First-principles data

Task: estimate the rev-vdW-DF2 result for interstitial nitrogen just below the ruthenium (10$\bar{1}$0) surface (1.4 N atoms/nm², most stable site 2.15 to 4.3 Å deep) (remark: this method missed its lab check on pure metals).
Answer: E$_{abs}$ = E(host + N) − E(host) − [E(NH$_{3}$, gas) − 3/2 E(H$_{2}$, gas)] 2.62 eV and relative energy vs. surface N 2.52 eV